First-principles data

We ran DFT-HSE06 on (COS)3(CO2)14 (space group P1) and found that its theoretical electronic band gap is 6.11 eV.